DFT results

formula  system  method  remark  closest Si(ads)–Co(surf) contact [Å]  shortest bond from adsorbate Si to surface Si [Å]  length of the longest I-Si bond within the adsorbed species [Å]  length of the Si–H bond in the adsorbed state [Å]
SiHI2 on Si-terminated CoSi2(111) with 3.4 acac nm⁻² preadsorbed  1.49 nm² cell, acac: acetylacetonate  rev-vdW-DF2  a pose with a barely broken bond is lower; an adsorbed state may be short-lived; the layer has a lower arrangement that the search missed  2.26  2.60  2.67  1.48